zinc-blende GaP in F-43m, Os on Ga's site, charge 0, spin 1/2, about C3v symmetry, nucleus: Os with 4 P at 2.27 to 2.30 Å, part of the defect and with the most spin by r²SCAN on HSE06 geometries (remark: transition-metal guests' couplings missed their lab check; the orbital term is left out, and may be large; the isotropic part lacks core polarization; in a test radical the isotropic part was over 25% off the all-electron value) -> axial part b of the ¹⁸⁹Os hyperfine interaction (A∥ = a_iso + 2b) 81.5 MHz